DFT results

Ba2SiTeS3 in Cc / SCAN (remark: doubtful: it includes the strain energy of another functional's geometry) / E_mix (ref. Ba2SiS4 and Ba2SiTe4, both Ama2): -11.47 meV/atom